DFT results

| formula | space group | method | result |
|---|---|---|---|
| yaroshevskite (V4Cu9O18Cl2) | - | HSE06 | sizes of the largest moments within atomic spheres (Cu) 0.76 μB; sizes of the largest moments within atomic spheres (O) 0.14 μB |
| MnAgKBr6 | P312 | HSE06 | sizes of the largest moments within atomic spheres (Mn) 4.47 μB; sizes of the largest moments within atomic spheres (Ag) 0.45 μB; sizes of the largest moments within atomic spheres (Br) 0.17 μB |
| RuOBr2 | Immm | HSE06 | sizes of the largest moments within atomic spheres (Ru) 0.80 μB |
| VInMnF6 | C2 | HSE06 | sizes of the largest moments within atomic spheres (Mn) 4.27 μB; sizes of the largest moments within atomic spheres (V) 1.54 μB |